Task: estimate the r2SCAN+D3(BJ) result for TiNb<sub>3</sub>SSe<sub>7</sub> (P3m1).
Answer: average DOS within approximately ±0.4 eV of the Fermi level 0.487 states/eV per atom

Q: What does DFT (PBEsol) give for Y<sub>3</sub>As<sub>2</sub>Bi (P-3m1) (P3m1 order with 33% unlike pairs) (remark: doubtful: a label or description may not fit the structure that was computed)?
A: The average DOS within approximately ±0.4 eV of the Fermi level is 0.217 states/eV per atom and the energy relative to the P-3m1 ordering with 33% unlike pairs is 0.660 meV atom⁻¹.

Task: estimate the rev-vdW-DF2 result for Si<sub>9</sub>C<sub>7</sub> (P3m1) (at 4 GPa).
Answer: average DOS within approximately ±0.4 eV of the Fermi level 0.203 states/eV per atom

Q: What does DFT-LDA give for NbSn<sub>4</sub>S<sub>8</sub>Se<sub>2</sub> (P3m1)?
A: The average DOS within approximately ±0.4 eV of the Fermi level is 0.177 states/eV per atom.